DFT results

DFT (r2SCAN) gives scandium on a lattice site in cubic iridium (Ir) (space group No. 225) a relaxation volume V_rel calculated with a supercell of 216 lattice sites of 3.1 Å³, a nearest defect atom–Ir distance of 2.74 Å and a Bader net charge of the scandium atom forming the defect of 1.60 e.